Calculations on a neutral copper vacancy (V_{Cu}) (site 2 of 4) in Ga₂ZnCu₉ (P4/mmm) (48-atom cell) with HSE yield a D(E) averaged from about 0.4 eV below to about 0.4 eV above E_F of 0.226 states/eV per atom.
With WC, we obtain for NiCoSc₁₀ (P-1) a D(E) averaged from about 0.4 eV below to about 0.4 eV above E_F of 1.329 states/eV per atom.
With r²SCAN, we obtain for Br substituting for Cl in EuBi2O4Cl (P4/mmm) (1 in 4) a D(E) averaged from about 0.4 eV below to about 0.4 eV above E_F of 0.122 states/eV per atom, a spin polarization near E_F of 99.68 %, a total spin moment m_s of the cell of 24 μB and a maximum local spin moment of 5.880 μB.
Calculations on As substituting for Sn in Y5Sn3 (P63/mcm) (1 in 12) with HSE12s yield a D(E) averaged from about 0.4 eV below to about 0.4 eV above E_F of 0.513 states/eV per atom.
Calculations on Au substituting for Ru (site 3 of 5) in Ru9Ir (P-6m2) (11.1% Au) with WC (remark: doubtful: the average over energy may be far from the value at the Fermi level itself, and can even change the other way) yield a D(E) averaged from about 0.4 eV below to about 0.4 eV above E_F of 0.859 states/eV per atom.
Calculations on neutral zirconium on the hafnium site (Zr_{Hf}) in ordered ScHf₀.₇₅Zr₀.₂₅N₂ (R-3m) (32-atom cell) with r2SCAN+SOC yield a D(E) averaged from about 0.4 eV below to about 0.4 eV above E_F of 0.224 states/eV per atom.
With LDA, we obtain for La₈Ge₃AsTe₄ (R-3m) a D(E) averaged from about 0.4 eV below to about 0.4 eV above E_F of 0.270 states/eV per atom.
With r2SCAN+rVV10+SOC, we obtain for a neutral zirconium vacancy (V_{Zr}) in WTa₂Zr₂C₅ (C2/m) (30-atom cell) a D(E) averaged from about 0.4 eV below to about 0.4 eV above E_F of 0.253 states/eV per atom.